Computed values

We ran the study of doping limits (r²SCAN+rVV10, against HSE06's band edges) on Hg3CdTe4 in P-43m and found that its n-type doping limit below the conduction band minimum is -0.52 eV and its p-type Fermi level limit above Ev is -0.30 eV.